DFT results

r²SCAN+rVV10 run on CsLi2I3 [P-4m2] finished: mn* parallel to the (001) plane = 0.44 m_0, electron effective mass along [001] = 2.1 m_0